First-principles data

Sr$_2$InSbTe$_5$ [No. 36]
functional: r²SCAN+rVV10
average electron effective mass: 0.24 m_0

CoRhPt$_2$ [No. 99]
functional: DFT (r2SCAN)
average Bader volume per Co atom: 9.9 Å³
average Bader volume per Rh atom: 14.3 Å³
average Bader volume per Pt atom: 15.9 Å³

C7H5CaNO5 [P2_1/c]
functional: r²SCAN+rVV10
V$_{zz}$ at the Ca nucleus: -1.48 ×10²¹ V/m²
η$_Q$(Ca): 0.49
Ca quadrupolar coupling magnitude: 1.46 MHz
maximum calcium nuclear quadrupole resonance (NQR) frequency: 0.304 MHz
V$_{zz}$ at the N nucleus: -8.71 ×10²¹ V/m²
η$_Q$(N): 0.25

NaBaP$_3$O$_6$N$_3$H$_3$ [No. 12]
functional: DFT (r2SCAN)
V$_{zz}$ at the Na nucleus: 1.43 ×10²¹ V/m²
η$_Q$(Na): 0.41
Na quadrupolar coupling magnitude: 3.59 MHz
maximum sodium nuclear quadrupole resonance (NQR) frequency: 1.85 MHz
V$_{zz}$ at the Ba nucleus: 6.05 ×10²¹ V/m²
η$_Q$(Ba): 0.51

La5Co4 [C2/m]
functional: DFT (r2SCAN)
occupation n_5d per La atom: 2.4
occupied La 5d band center relative to the Fermi level: -1.59 eV
occupation n_4f per La atom: 0.2
occupied La 4f band center relative to the Fermi level: -1.27 eV
occupation n_3d per Co atom: 7.8
occupied Co 3d band center relative to the Fermi level: -2.07 eV

Na3Eu(CO3)3 [Ama2]
functional: DFT (r2SCAN)
average electron effective mass: 24.00 m_0

Co6RhPt [P-6m2]
functional: DFT (r2SCAN)
V/N: 11.8 Å³/atom

K$_4$HgSb$_2$ [No. 166]
functional: r²SCAN+rVV10
V/N: 43.4 Å³/atom

C20H20CoN6O10 [P-1]
functional: r²SCAN+rVV10
mean Co spin magnetic moment including the spin polarization it induces: 3 μB

Sc$_2$FeCuC [No. 123]
functional: DFT (r2SCAN)
maximum integrated spin magnetization within an atomic sphere: 1.84 μB

Sc$_6$GaSe$_3$S$_2$ [No. 12]
functional: DFT (r2SCAN)
computed band gap E$_g$: 0.00 eV

AgPdGaO$_4$ [No. 74]
functional: DFT (r2SCAN)
minimum Ga–O interatomic distance: 1.99 angstrom
minimum Pd–O interatomic distance: 2.04 angstrom
minimum Ag–O interatomic distance: 2.18 angstrom